Calculated properties

compound & symmetry & system & method & remark & calculated band gap [eV] \\
\hline
Mg4AlGa3Te4Se6 & Cm & - & HSE06+D3(BJ) & - & 0.00 \\
Mn2Fe3Pt2Ni3 & P4mm & (110) face, 5.5 Å thick film & HSEsol & not the ground state & 0.00 \\